## GaSb/In0.3125Al0.6875As0.0625Sb0.9375 heterostructure on GaSb(001)
HSE06 + SOC results
conduction band offset (second layer relative to the first layer): 0.455 eV
valence band offset (first layer relative to the second layer): 0.225 eV
theoretical energy gap of the first layer: 0.589 eV
theoretical energy gap of the second layer: 1.27 eV